Calculated properties

compound  system  functional  remark  energy barrier for the surface reaction from the adsorbed initial state [eV]
the reaction Mo(CH3)* → Mo* + CH3* on Mo(110)  -  rev-vdW-DF2  this method missed its lab check  0.05
Al(CH₃)₃* → Al(CH₃)₂* + CH₃* on Ru(0001) precovered with 13.8 Al atoms/nm²  periodic surface cell of 1.02 square nanometres  optB88-vdW//rev-vdW-DF2  the same calculation in rev-vdW-DF2 missed its lab check on clean surfaces' barriers; an adsorbed state may be short-lived; the surface itself rearranges  0.17
the reaction CH2CHC* → CHCHC* + H* on Si-terminated IrSi(011) (axes b < a < c)  -  rev-vdW-DF2  this method missed its lab check  0.83
dissociation of adsorbed SiCl(CH₃)₂ into adsorbed Si(CH₃)₂ and Cl on Cu(111)  -  optB88-vdW//rev-vdW-DF2  the same calculation in rev-vdW-DF2 missed its lab check  0.31
surface reaction CH₂NCH₂_ads → CH₂NCH_ads + H_ads on NiSi(111), Ni/Si termination  -  optB88-vdW//rev-vdW-DF2  the same calculation in rev-vdW-DF2 missed its lab check  1.32
elementary step *SiClOC(CH₃)(CHC(CH₃)(O)) → *acac + *SiCl over PtSi(011) (Si-terminated, cell with b < a < c)  acac: acetylacetonate  r²SCAN+rVV10//rev-vdW-DF2  the same calculation in rev-vdW-DF2 missed its lab check; the barrier may be too low, as DFT didn't follow the whole path  1.88
Ir(CH₂CHCH₂)₂(CH₂CCH₂)* → Ir(CH₂CHCH₂)₂* + CH₂CCH₂* on Ir(111)  -  RPBE//rev-vdW-DF2  only an estimate, as no saddle converged; further bonds break past the saddle  0.01
the reaction Ta(CH3O)(NH3)* → Ta(CH3O)* + NH3* on N-terminated ε-TaN(10-11)  -  optB88-vdW//rev-vdW-DF2  the same calculation in rev-vdW-DF2 missed its lab check  0.64
surface reaction C₂H₅_ads → C₂H₄_ads + H_ads on TiN(100), N/Ti termination  -  optB88-vdW//rev-vdW-DF2  the same calculation in rev-vdW-DF2 missed its lab check  1.21
reaction Mo((CH3)3CN)2(CH3NCH2)(N(CH3)2)* → Mo((CH3)3CN)2(N(CH3)2)* + CH3NCH2* on Si-terminated hexagonal MoSi2(10-11)  -  rev-vdW-DF2  this method missed its lab check; only an estimate, as no saddle converged  0.81
bond scission of adsorbed SiI₃OCH₃ that gives CH₃O* and SiI₃* on the Si-terminated (10-12) surface of TaSi₂  -  RPBE//rev-vdW-DF2  the path may rise further; only an estimate, as no saddle converged; further bonds break past the saddle; the reactant is unbound in this method, so this means little  0.53
reaction Ru(chd)(CO)* → Ru(CO)* + chd* on Al-terminated RuAl(100)  chd: 1,3-cyclohexadiene  RPBE//rev-vdW-DF2  only an estimate, as no saddle converged  1.55
the reaction CH3NH* → CH3N* + H* on Si-terminated tetragonal WSi2(112)  -  optB88-vdW//rev-vdW-DF2  the same calculation in rev-vdW-DF2 missed its lab check; the surface itself rearranges  1.67
Rh–CH₂CHCCH₂ bond cleavage in adsorbed Rh(CH₂CHCCH₂), giving Rh* + CH₂CHCCH₂*, on Rh(211)  -  rev-vdW-DF2  this method missed its lab check  0.40
dissociation of adsorbed CH₃CH into adsorbed CH₂CH and H on Pt(111)  -  optB88-vdW//rev-vdW-DF2  the same calculation in rev-vdW-DF2 missed its lab check  0.68
surface reaction CoCl* → Co* + Cl* on the Al/Co-terminated CoAl(110) surface  -  r²SCAN+rVV10//rev-vdW-DF2  the same calculation in rev-vdW-DF2 missed its lab check; the energy of spin polarization is rev-vdW-DF2's; the program warned about an electronic state; the slab's lower magnetic state isn't used  0.41